| Formula | Symmetry | Case | lab value | Method | Calculated band gap E$_{g}$ [eV] |
|---|---|---|---|---|---|
| Al$_{2}$Zn$_{2}$Y | I4/mmm | - | - | hybrid DFT (HSE06) | 0.00 |
| cubic calcium fluoride | - | - | band gap 11.92 eV | hybrid DFT (HSE06) | 9.45 |
| TaZr2W2Mo | Amm2 | - | - | r2SCAN+SOC | 0.00 |
| Ti4NbVSi4 | P4/m | - | - | DFT (LDA) | 0.00 |
| CdHgSe2 | P-4m2 | at 8 GPa | - | hybrid DFT (HSE06) | 0.80 |
| Zn$_{2}$SiO$_{4}$ (zinc silicate) | I-42m | ε_[001] = +0.5%, uniaxial | unstrained Zn2SiO4 (willemite, R-3): band gap 5.4 eV | mBEEF | 3.45 |
| Al$_{2}$BPAs$_{2}$ | P3m1 | - | - | revM11 | 5.50 |
| Nb2Pt | I4/mcm | +1.6% biaxial strain in the (001) plane | unstrained Nb2Pt (P42/mnm): band gap 0 eV (a metal, no gap) | HISS+SOC | 0.00 |